First-principles data

Calculations on GdVO4 in I41/amd with r2SCAN+U with independent particles and r2SCAN+U's gap, at 589 nm yield a Δn at 589 nm (for hν < direct Eg) of 0.209 and a real part of the refractive index at 589 nm (provided the direct gap exceeds the photon energy) of 2.25.
Calculations on monoclinic Ca3 Mo1 O6 in P2_1/c, no. 14 with r2SCAN with independent particles and G0W0's gap, at 589 nm yield a Δn at 589 nm (for hν < direct Eg) of 0.039 and a real part of the refractive index at 589 nm (provided the direct gap exceeds the photon energy) of 2.14.
With r2SCAN with independent particles and HSE06's gap, at 589 nm, we obtain for MgSn(BO3)2 in R-3 a Δn at 589 nm (for hν < direct Eg) of 0.083 and a real part of the refractive index at 589 nm (provided the direct gap exceeds the photon energy) of 1.76.
Calculations on PbTi2O6 in C2/m with r2SCAN with independent particles and HSE06's gap, at 589 nm yield a Δn at 589 nm (for hν < direct Eg) of 0.152 and a real part of the refractive index at 589 nm (provided the direct gap exceeds the photon energy) of 2.51.
Calculations on orthorhombic Li1 Nb1 Rb2 S4 in Fddd, no. 70 with r2SCAN+rVV10 with independent particles and HSE06's gap, at 589 nm yield a Δn at 589 nm (for hν < direct Eg) of 0.095 and a real part of the refractive index at 589 nm (provided the direct gap exceeds the photon energy) of 2.17.
Calculations on cubic In2 Mn2 O7 in Fd-3m, no. 227 with r2SCAN+rVV10 with independent particles and HSE06's gap, at 589 nm yield a Δn at 589 nm (for hν < direct Eg) of 0.000 and a real part of the refractive index at 589 nm (provided the direct gap exceeds the photon energy) of 2.59.
Calculations on hexagonal O19 Ta7 Y1 in P-6c2, no. 188 with r2SCAN with independent particles and HSE06's gap, at 589 nm yield a Δn at 589 nm (for hν < direct Eg) of 0.070 and a real part of the refractive index at 589 nm (provided the direct gap exceeds the photon energy) of 2.20.
With r2SCAN with independent particles and HSE06's gap, at 589 nm, we obtain for orthorhombic Bi1 O4 Ta1 in Pnna, no. 52 a Δn at 589 nm (for hν < direct Eg) of 0.037 and a real part of the refractive index at 589 nm (provided the direct gap exceeds the photon energy) of 2.29.